Calculated properties

Crystal & System & Method & Remark & NQCC C_Q for ¹⁷O [MHz] & η (EFG) \\
\hline
amorphous phase of InGaZnO4 (3 K/ps quench) & O atom (bonded to 2 Ga and 2 Zn; 2.41 Å from the defect) at interstitial H (charge -1; as H on metal; nearest metals Ga at 1.6 Å, Zn at 2.0 Å, Zn at 2.4 Å, Ga at 3.1 Å and Zn at 3.1 Å) & DFT-r2SCAN & such values missed their lab check; a learned potential made the glass; usually not the lowest form at this charge & 5.07 & 0.61 \\